DFT results

At the vdW-DF2 level, monoclinic Ca2Rh2SiGeN2 (space group P21/m) (remark: doubtful: it includes the strain energy of another functional's geometry) shows a formation energy from the elements of -0.86 eV/atom.